[r2SCAN] AuCuPtSc in Pmmm, +1.5% biaxial strain in the (001) plane: atomic volume = 16.1 Å3/atom
[r2SCAN+SOC] CrB-type GeY: electronic DOS in a window of about ±0.2 eV centered on the Fermi energy = 0.457 states/eV per atom, average Fermi velocity = 4.962 10⁵ m/s
[revM06] Zr3TiO8 in I-42m, +1.6% biaxial strain in the (001) plane: calculated bandgap energy = 7.23 eV
[r2SCAN] Cr5W4 in P-3m1: atomic volume = 13.4 Å3/atom